HSE06 ΔSCF on r2SCAN+rVV10 geometries gives a surface Al atom (bonded to 6 O; 1.3 Å below the surface's top heavy atom; one of 7 alike) of clean α-Al2O3(0001) slab (remark: its calibration, in a metal, may not carry over) an Al 2p3/2 CEBE (vs. vacuum, calibrated to one measured line) of 78.53 eV.